Simulation summary

Ni3Ru (I4/mmm, No. 139); HSE06 (remark: doubtful: the cells may be in different spin or electronic states, so their differences needn't come from the stated change); density of states N(E) averaged over approximately EF ± 0.2 eV 0.587 states/eV per atom
ZrSiCSn (P3m1, No. 156); HSE06; density of states N(E) averaged over approximately EF ± 0.2 eV 0.386 states/eV per atom; average vF 3.516 10⁵ m/s